* Ni₂Cu₄Al₉ [P3̄m1, No. 164], point defect Co_Ni, substitution level 1/6: r2SCAN a-axis lattice constant 4.085 Å, c 14.70 Å, average nearest-neighbor distance at the 11-coordinate dopant site 2.531 Å, per-atom volume change ΔV/V0 -0.090 %